Simulation summary

At the GGA-PBEsol level, Si replacing Ti at the (011) twin boundary in C54-phase TiSi₂ (one antisite atom per 1.13 nm², with a the shortest axis and c the longest) (remark: not checked against measurements; the fracture surfaces are metastable) shows a Rice-Wang change in the work of separation per antisite atom (negative if embrittling) (antisite atom at its most stable site on either fracture surface) of -2.53 eV.
At the r²SCAN level, Ni-for-Si substitution at the (101) twin interface in MnP-type NiSi (antisite atoms at a planar density of 1 per 1.01 nm²) (remark: not checked against measurements; the fracture surfaces are metastable) shows a Rice-Wang change in the work of separation per antisite atom (negative if embrittling) (antisite atom at its most stable site on either fracture surface) of -0.56 eV, a change in the work of separation per area (antisite atom at its most stable site on either fracture surface) of -0.09 J/m² and a free-surface segregation energy from a substitutional site in bulk NiSi (negative if bound) (antisite atom at its most stable site on either fracture surface) of -0.84 eV.
According to r2SCAN+rVV10, Si substituting for Co at the coincidence interface of Si-terminated CoSi2(111) with two sheets of graphene (one antisite atom per 1.10 nm², matched at 3:7 surface cells, rotated by 10.9°, graphene strained by 0.1% and 0.1%) (remark: the same calculation in r2SCAN missed its lab check; an idealized interface, with no sites tried inside the graphene) has a Rice-Wang change in the work of separation per antisite atom (negative if embrittling) (antisite atom on the CoSi2 fracture surface) of -0.01 eV and a change in the work of separation per area (antisite atom on the CoSi2 fracture surface) of 0.00 J/m².
According to r²SCAN, Si at a Ni site of the [001] Σ5 (310) symmetric tilt grain boundary in C1 (CaF2-type) NiSi₂ (antisite atoms at a planar density of 1 per 0.92 nm²) (remark: not checked against measurements; the fracture surfaces are metastable; the cut leaves faces that lie above the crystal's plain ones) has a Rice-Wang change in the work of separation per antisite atom (negative if embrittling) (antisite atom left where the cleavage finds it) of -0.77 eV, a change in the work of separation per area (antisite atom left where the cleavage finds it) of -0.13 J/m² and a free-surface segregation energy from a substitutional site in bulk NiSi2 (negative if bound) (antisite atom left where the cleavage finds it) of -2.37 eV.
According to RPBE, Mo substituting for Si at the coincidence interface of tetragonal MoSi2(110) with Si-terminated 3C-SiC(111) (one antisite atom per 0.71 nm², 4:9 coincidence of surface cells, 0.1° rotation, SiC strained by -2% and -2.3%) (remark: the same calculation in r2SCAN missed its lab check; an idealized interface, with no sites tried inside the SiC; includes a transfer of charge that parted faces wouldn't have) has a Rice-Wang change in the work of separation per antisite atom (negative if embrittling) (antisite atom on the SiC fracture surface) of 2.00 eV.
According to GGA-PBEsol, WSi₂ (C11b), (112)[11̄0] symmetric tilt GB, W on Si site (antisite atoms at a planar density of 1 per 0.82 nm²) (remark: not checked against measurements) has a Rice-Wang change in the work of separation per antisite atom (negative if embrittling) (antisite atom left where the cleavage finds it) of 0.14 eV.
According to RPBE, Mo substituting for Si at the coincidence interface of tetragonal MoSi2(110) with TiN(001) (one antisite atom per 1.06 nm², 6:12 coincidence of surface cells, 1.7° rotation, TiN strained by 2.7% and -3.8%) (remark: the same calculation in r2SCAN missed its lab check; an idealized interface, with no sites tried inside the TiN) has a Rice-Wang change in the work of separation per antisite atom (negative if embrittling) (antisite atom on the MoSi2 fracture surface) of 1.06 eV.
At the RPBE level, Ni substituting for Al at the Σ5 (210)[001] symmetric tilt grain boundary in CsCl-type NiAl (one antisite atom per 0.73 nm²) (remark: not checked against measurements) shows a Rice-Wang change in the work of separation per antisite atom (negative if embrittling) (antisite atom left where the cleavage finds it) of 0.64 eV.
At the GGA-PBEsol level, Mo substituted for Si at the (211) twin boundary of C11b-type MoSi₂ (antisite atoms at a planar density of 1 per 0.85 nm²) (remark: not checked against measurements) shows a Rice-Wang change in the work of separation per antisite atom (negative if embrittling) (antisite atom left where the cleavage finds it) of 0.73 eV.
At the RPBE level, substitutional Al on Sc sites at the Al₃Sc(111)/TiN(111) interface (N-terminated TiN) (one antisite atom per 0.87 nm², 1:4 coincidence of surface cells, 0° rotation, TiN strained by -3.4% and -3.4%) (remark: the same calculation in r2SCAN missed its lab check; an idealized interface, with no sites tried inside the TiN; the conductor would break within itself first) shows a Rice-Wang change in the work of separation per antisite atom (negative if embrittling) (antisite atom on the TiN fracture surface) of -0.93 eV.
According to GGA-PBEsol, Ti substituting for Si at the metastable form of the coincidence interface of C54 TiSi2(001) with N-terminated TiN(111) (one antisite defect in every 1.38 nm², 7:19 surface cells coincident, 4.2° twist, TiN lattice strained by -3.1% and -3.6%, axes ordered from a (shortest) to c (longest)) (remark: the same calculation in r2SCAN missed its lab check; an idealized interface, with no sites tried inside the TiN; the clean interface may be only metastable; the fracture surfaces are metastable; the conductor would break within itself first) has a Rice-Wang change in the work of separation per antisite atom (negative if embrittling) (antisite atom on the TiN fracture surface) of -2.58 eV.
At the GGA-PBEsol level, Si-site W at the commensurate WSi₂(110)/TaN(0001) heterointerface, with tetragonal WSi₂ and Ta-terminated TaN of WC type (one antisite atom per 0.71 nm², 4:9 coincidence of surface cells, 0.2° rotation, TaN strained by 3.1% and 2.3%) (remark: the same calculation in r2SCAN missed its lab check; an idealized interface, with no sites tried inside the TaN; the conductor would break within itself first) shows a Rice-Wang change in the work of separation per antisite atom (negative if embrittling) (antisite atom on the WSi2 fracture surface) of -0.24 eV.
According to RPBE, substitutional Sc on the Al site at the Σ5 (310)[001] symmetric tilt grain boundary in L1₂-ordered Al₃Sc (antisite atoms at a planar density of 1 per 1.06 nm²) (remark: not checked against measurements) has a Rice-Wang change in the work of separation per antisite atom (negative if embrittling) (antisite atom at its most stable site on either fracture surface) of 0.25 eV.
According to r²SCAN, substitutional Al on the Rh site at the Σ3 (111)[11̄0] symmetric tilt grain boundary of CsCl-type RhAl (antisite atoms at a planar density of 1 per 0.61 nm²) (remark: not checked against measurements; the fracture surfaces are metastable) has a Rice-Wang change in the work of separation per antisite atom (negative if embrittling) (antisite atom at its most stable site on either fracture surface) of -0.89 eV, a change in the work of separation per area (antisite atom at its most stable site on either fracture surface) of -0.23 J/m² and a free-surface segregation energy from a substitutional site in bulk RhAl (negative if bound) (antisite atom at its most stable site on either fracture surface) of -2.69 eV.
According to GGA-PBEsol, substitutional Al on the Ir site at the Σ3 (111)[11̄0] symmetric tilt grain boundary of CsCl-type IrAl (antisite atoms at a planar density of 1 per 0.62 nm²) (remark: not checked against measurements; the fracture surfaces are metastable) has a Rice-Wang change in the work of separation per antisite atom (negative if embrittling) (antisite atom at its most stable site on either fracture surface) of -1.43 eV.
At the r²SCAN level, Si substituting for Co at the coincidence interface of Si-terminated CoSi2(111) with N-terminated WC-type TaN(0001) (one antisite atom per 0.86 nm², 7:12 coincidence of surface cells, 10.9° rotation, TaN strained by -2.2% and -2.2%) (remark: this method missed its lab check; an idealized interface, with no sites tried inside the TaN; a lower structure may exist; the clean interface may be only metastable; the conductor would break within itself first; the fracture surfaces are metastable) shows a Rice-Wang change in the work of separation per antisite atom (negative if embrittling) (antisite atom on the TaN fracture surface) of -1.37 eV and a change in the work of separation per area (antisite atom on the TaN fracture surface) of -0.26 J/m².
According to r2SCAN+rVV10, Sc substituting for Al at the coincidence interface of Al3Sc(111) with two sheets of graphene (1 antisite/0.87 nm², 3:16 surface cells, 30° twist, 1.8% and 1.8% graphene strain) (remark: the same calculation in r2SCAN missed its lab check; an idealized interface, with no sites tried inside the graphene) has a Rice-Wang change in the work of separation per antisite atom (negative if embrittling) (antisite atom on the Al3Sc fracture surface) of 0.57 eV and a change in the work of separation per area (antisite atom on the Al3Sc fracture surface) of 0.11 J/m².
According to GGA-PBEsol, Sc substituting for Al at the metastable form of the coincidence interface of Al3Sc(111) with N-terminated wurtzite AlN(000-1) (one antisite atom per 1.16 nm², 4:13 coincidence of surface cells, 13.9° rotation, AlN strained by 3.2% and 3.2%) (remark: the same calculation in r2SCAN missed its lab check; an idealized interface, with no sites tried inside the AlN; the clean interface may be only metastable; the fracture surfaces are metastable; a lower, rearranged form isn't counted; the conductor would break within itself first; includes a transfer of charge that parted faces wouldn't have) has a Rice-Wang change in the work of separation per antisite atom (negative if embrittling) (antisite atom on the AlN fracture surface) of -3.37 eV.
According to RPBE, W substituting for Si at the coincidence interface of tetragonal WSi2(110) with Si-terminated 3C-SiC(111) (one antisite atom per 0.71 nm², 4:9 coincidence of surface cells, 0.2° rotation, SiC strained by -1.7% and -2.5%) (remark: the same calculation in r2SCAN missed its lab check; an idealized interface, with no sites tried inside the SiC; includes a transfer of charge that parted faces wouldn't have) has a Rice-Wang change in the work of separation per antisite atom (negative if embrittling) (antisite atom on the SiC fracture surface) of 2.59 eV.
At the RPBE level, Mo substituting for Si at the coincidence interface of tetragonal MoSi2(110) with bcc Ta(110) (1 antisite per 1.06 nm², 3:7 surface-cell coincidence, twist 24.7°, Ta strain 1.4% and -3.1%) (remark: the same calculation in r2SCAN missed its lab check; an idealized interface, with no sites tried inside the Ta; the conductor would break within itself first) shows a Rice-Wang change in the work of separation per antisite atom (negative if embrittling) (antisite atom on the MoSi2 fracture surface) of -0.92 eV.